| Crystal | System | Method | Remark | Result |
|---|---|---|---|---|
| gaseous POF3⁻ | doublet, anion of: phosphoryl fluoride | ωB97X-D3(BJ) | - | maximum F-P-O angle 111 deg |
| isolated system of one neutral titanium atom and one neutral germanium atom | ΔE = E_pair − ΣE_atom, lowest electronic state identified | scalar-relativistic CCSD(T) | not checked against measurements | interatomic potential at 0.6 Å 659.7 eV; interatomic potential at 0.7 Å 392.7 eV; interatomic potential at 0.8 Å 248.8 eV; interatomic potential at 0.9 Å 160.4 eV; interatomic potential at 1 Å 102.9 eV; interatomic potential at 1.1 Å 65.95 eV |
| adsorbed Mo(c-CCHCHCHCH)(CH2CHCH2)(CO)2 on Mo(321) | - | rev-vdW-DF2 | this method missed its lab check | formation energy relative to Mo(s), CH4(g), H2O(g) and H2(g) 6.67 eV |
| interstitial molybdenum atom inside an isolated MoS2 monolayer (2H polytype) with both in-plane lattice constants expanded by 4% | - | r2SCAN+rVV10 | - | charge state with the lowest formation energy at midgap E_F 0.00 e |
| the gas-phase dissociative electron attachment e⁻ + Sc(SH)2 → Sc(SH) + SH⁻ | - | PBE0-D3(BJ)//ωB97X-D3(BJ) | not checked against measurements; a ground state's spin is unsure | thermodynamic threshold (T = 0 K) 1.65 eV |
| 4H-SiC | defect pair of a C-site vacancy and Si-site B (V_{C}–B_{Si}), 4H polytype, charge +1, C3v symmetry, local vibrational mode: the only one, mostly of atoms other than the defect's B, 2-fold degenerate, in a phonon gap | r2SCAN | - | mode kinetic energy fraction on the 3rd-largest contributor of 4 nearby C atoms 0.04; mode kinetic energy fraction on the 4th-largest contributor of 4 nearby C atoms 0.03 |
| clean Si(001)-(2×1) with a single subsurface Ge dopant atom just under the site | reaction BH3(g) → BH2* + H* (dissociative adsorption) at the two atoms of one dimer (bare Si and bare Si), periodic surface cell, 2.36 nm² | r2SCAN+rVV10 | - | bond distance of the new B-Si bond in the product state 1.94 Å; bond distance of the new H-Si bond in the product state 1.50 Å |
| tetragonal (P42/nmc) HfO2 co-doped with Gd on 12.5% and Ti on 6.25% of the cation sites, with compensating vacancies on 3.12% of the O sites | unstressed, disorder represented by a single Hf26Gd4Ti2O62 quasirandom cell | PBEsol | not checked against measurements; the tetragonal cell is distorted, and is tetragonal only on average; nearer to cubic than to tetragonal | mean high-frequency relative permittivity 5.15 |
| AlCl3 adsorbed on diamond(111), with one H on each top C atom | coverage 1.14 per nm², intact | RPA@PBEsol//r2SCAN+rVV10 | not checked against measurements; counts from the monomer, though the vapour can be largely dimers | E_ads (negative for stable adsorption) -0.26 eV |
| baddeleyite-type HfO2 | Ti interstitial defect (Ti_{i}), in the energetically most favorable arrangement on its migration route | HSE06 | not checked against measurements | algebraically smallest eigenvalue of P_ij, the elastic dipole tensor, in the +2 charge state with E_F at the valence-band edge (positive if the crystal expands) -0.8 eV; middle principal elastic dipole moment at charge +2, Fermi level at VBM (sign convention: positive expands the crystal) 11.5 eV; elastic dipole tensor, max. principal value (q = +2, E_F at VBM, > 0 for expansion) 21.5 eV |
| dipolar dissociation (DD) channel e⁻ + YH2(NH2) → H⁻ + [YH(NH2)]⁺ + e⁻ (gas phase) | - | r2SCAN-D4//ωB97X-D3(BJ) | not checked against measurements | thermodynamic threshold (T = 0 K) 8.02 eV |
| amorphous SiO2 surface bearing 4.1 OH groups per nm² | (cyclopentadienyl)tris(dimethylamido)hafnium adsorbed on a full inhibitor layer of (dimethylamino)trimethylsilane (bound by SiMe3(NMe2) + H* → SiC3H9* + C2H7N; 2.8 per nm²), simulation cell cross-section 1.45 nm² | HSE06-D3(BJ)//r2SCAN+rVV10 | not checked against measurements; one patch of a glass that a learned potential made; the slab has a lower form | adsorption energy for molecular (undissociated) adsorption, negative if favourable -0.68 eV |
| aqueous conversion of [Ca(HPO4)(H2O)7] (dodecahedral, singlet, ligand bound by 1 phosphoryl O, protonated at phosphoryl O) to [Ca(HPO4)(H2O)5] (octahedral, singlet, ligand bound by 1 phosphoryl O, protonated at phosphoryl O) | balanced by liquid water; ligand, in any protonation state: phosphate | PBE0-D3(BJ)/SMD//B3LYP-D4 with no outer waters | not checked against measurements | ΔG⦵ at 25 °C -10.2 kJ mol⁻¹ |
| Ge-Si bond-breaking step in wet etching of SiGe (modeled by the Ge(OH)2F-SiH3 cluster) by liquid water | associative reaction in pure water with 3 more waters included explicitly | PBE0-D3(BJ)/SMD//B3LYP-D4 | this method missed its lab check; ωB97M-V's barriers for Ge and SiGe are far above those from measured etch rates | maximum Gibbs energy rise from the reactants or any minimum to a later transition state at 25 °C 173.5 kJ mol⁻¹; log10 of the per-bond transition state theory rate in s⁻¹ at 25 °C in pure H2O -17.6 |
| ABC-type thermal ALD of Rh on Rh(111) with Rh(EtCp)(chd) (A), O2 (B) and NH3 (C) | doses: 10 Pa for 2 s then 100 Pa for 10 s then 100 Pa for 10 s, with 5 s purges, chd: 1,3-cyclohexadiene | a mean-field microkinetic model on optB88-vdW//rev-vdW-DF2 (worse than guessing on published processes) | this model missed its lab check; depends on steps whose barriers are unknown; the model has no sink for the precursor's carbon, so any that stays limits growth; no sign that the precursor is stable | highest temperature of the ALD window, scanned from 50 to 400 °C 400 °C |
| the reaction CH3CHCH* → CH2CHCH* + H* on Si-terminated CoSi2(111) | - | harmonic transition-state theory on RPBE//rev-vdW-DF2 | - | decadic logarithm of the forward rate coefficient in s⁻¹ at 200 °C 1.0; decadic logarithm of the forward rate coefficient in s⁻¹ at 300 °C 3.1; decadic logarithm of the forward rate coefficient in s⁻¹ at 400 °C 4.6; log10 of the backward rate constant in site⁻¹ s⁻¹ at 300 °C and unit coverages 5.6 |